compound; system; method; remark; migration barrier in the easiest direction minus the bulk's, plus the segregation energy [eV]
diffusion of the Ir vacancy along the coincidence interface of IrAl(110) with Ta-terminated WC-type TaN(0001); 9:16 heterointerface supercell, azimuthal angle 5.9°, misfit strain of -0.4% and -4.2% accommodated in TaN; DFT (r2SCAN); "this method missed its lab check; an idealized interface"; -0.02